| formula | symmetry | case | method | remark | result | experiment |
|---|---|---|---|---|---|---|
| PtCd2Zn | P4/mmm | +1% uniaxial strain along [001] | PBEsol | doubtful | mean transverse strain -0.391 % | - |
| hexagonal zinc telluride | P6₃mc, hexagonal | - | PBE | - | shear modulus (Hill average) 21.99 GPa; Young's modulus (Hill average) 56.31 GPa; elastic constant C11 74.04 GPa; elastic constant C12 30.89 GPa; elastic constant C13 21.86 GPa | ZnTe (F-43m): shear modulus 23.5 GPa, Young's modulus 61.1 GPa |
| ZrZn₄Sb₂As₂ | P4/mmm, tetragonal | -1.5% (001) biaxial strain | r2SCAN | - | computed band gap 0.00 eV | - |
| H₂Sb₂HfO₆ | P3̄m1, trigonal | - | r2SCAN+rVV10 | - | computed smallest direct gap 3.412 eV | - |
| Nb₂TaTi₃C₆ | P2/m, monoclinic | +3% shear, axes [100] and [001] | PBEsol | - | density of states within about 0.4 eV of the Fermi level 0.299 states/eV per atom; energy relative to the unstrained cell 6.661 meV/atom; shear stress 6.828 GPa | - |
| ordered CsSn₀.₅Ge₀.₅Br₃ | P4/m, tetragonal | - | WC | - | volume 35.8 Å³/atom | - |
| HfZnO₃ | R3c, rhombohedral | - | PBE | - | volume 11.9 Å³/atom | - |
| W4Mo3 | Fmm2 | +2% uniaxial strain along [010], other dimensions held | PBEsol | - | density of states within about 0.2 eV of the Fermi level 0.519 states/eV per atom; energy relative to the unstrained cell 9.088 meV/atom; uniaxial stress, positive in tension 9.553 GPa | - |
| Cu₆SbAsS₈ | Pm, monoclinic | +1.2% (100) biaxial strain | PBE | - | density of states within about 0.4 eV of the Fermi level 0.333 states/eV per atom; energy relative to the unstrained cell 2.198 meV/atom; mean in-plane stress, positive in tension 1.591 GPa | - |
| ZnHgSTe | R3m | - | MACE-MPA-0 (machine-learned potential) | - | volume 28.3 Å³/atom | - |
| ordered CdSe₀.₂₅Te₀.₇₅ | Pmm2, orthorhombic | - | bond-order (force field) | - | volume 32.3 Å³/atom | - |
| AlTlSSe | R3m, rhombohedral | +0.75% (0001) biaxial strain | PET-OMat-S (machine-learned potential) | - | volume 23.1 Å³/atom | - |